First-principles data

[ωB97X-D3(BJ)] transition state for the abstraction channel leading to CrO2Cl + SiH3Cl in the gas-phase reaction of CrO2Cl2 with SiH3, doublet PES: length of the Cr-Cl bond being cleaved = 2.12 Å, order of the breaking chromium-chlorine bond from Mayer analysis = 0.97, r_Si–Cl (forming bond) = 3.08 Å, MBO of the forming Si–Cl bond = 0.11